4H-SiC (space group P63mc), Be on C's site, 4H polytype, charge +1, spin 3/2, on the quasi-cubic site of C, about C3v symmetry, nucleus: Si with 3 C at 1.85 Å and 1 Be at 2.11 Å, 2.11 Å from the atom with the most spin
functional: r2SCAN on HSE06 geometries
remark: this charge is never the stable one; the isotropic part lacks core polarization
Si-29 contact hyperfine constant: -24.9 MHz
A_dip(²⁹Si) (A∥ = A_iso + 2A_dip): -12.8 MHz

β-Si3N4 (space group P63/m), Os on Si's site, charge +2, spin 1, about Cs symmetry, nucleus: Si with 4 N at 1.70 to 1.79 Å, 3.17 Å from the atom with the most spin
functional: PBEsol on HSE06 geometries
remark: the ground state is unsure; the isotropic part lacks core polarization
Si-29 contact hyperfine constant: -3.76 MHz
A_dip(²⁹Si) (A∥ = A_iso + 2A_dip): -0.88 MHz